Simulation summary

r2SCAN+rVV10 gives Y₆SiTe₇ [P1̄, no. 2] a shear modulus of 29 GPa and a Young's modulus of 71 GPa.

r2SCAN predicts that Zr₄LaSbN₂ [Cmcm, no. 63] has a shear modulus of 59 GPa and a Young's modulus of 152 GPa.